Calculated properties

crystal & symmetry & system & functional & average Fermi velocity [×10⁵ m/s] \\
\hline
Chevrel-phase Mo$_{3}$S$_{4}$ & - & r2SCAN structure & r2SCAN with spin–orbit coupling & 1.96 \\
fcc Ir & - & r2SCAN structure & r2SCAN & 8.86 \\
Zn$_{13}$Rh & C2/m & r2SCAN structure, axes c < b < a & r2SCAN with spin–orbit coupling & 10.2 \\
Ir$_{5}$Mg$_{2}$B$_{2}$As & P4/mbm & r2SCAN structure & LAK & 6.05 \\
SnPb$_{3}$Zr$_{5}$ & P6$_{3}$/mcm & r2SCAN structure & r2SCAN with spin–orbit coupling & 3.55 \\
In$_{2}$PtBa & Cmcm & r2SCAN structure, axes a < c < b & LAK & 6.43 \\
AgCu$_{4}$Zr & F-43m & r2SCAN structure & r2SCAN & 4.04 \\
α-ThSi2-type LaSi2 & I41/amd & r2SCAN structure & HSE06 & 8.44 \\
Rh$_{3}$La$_{4}$ & I-43d & r2SCAN structure & LAK & 2.84 \\
Pd5In3 & Pbam & r2SCAN structure, axes c < a < b & LAK & 5.98 \\
GaPd$_{2}$ & Pnma & r2SCAN structure, axes b < a < c & r2SCAN with spin–orbit coupling & 6.06 \\
La2Al3Ge4 & Cmce & r2SCAN structure, axes a < c < b & LAK & 6.31 \\